Computed values

Formula  Space group  Method  Result
CoSbP2O8  P-1, No. 2  r²SCAN+U+rVV10  density ρ 4.24 g/cm^3; E_compound − E_competing phases 58 meV per atom
Ti3B4  Immm, No. 71  DFT-r2SCAN  smallest principal plasma frequency 3.21 eV; max. eigenvalue of the ωp tensor 5.17 eV; a-axis plasma frequency 5.17 eV; plasma frequency along the b axis 3.44 eV; Drude plasma frequency for E ∥ c 3.21 eV; r.m.s. velocity on the Fermi surface 4.50 10⁵ m/s
cation-ordered wurtzite WZn3N4  -  DFT-r2SCAN  atomic volume 12 Å^3/atom
La3HfPd12  Im-3m  DFT-r2SCAN  bulk modulus 131 GPa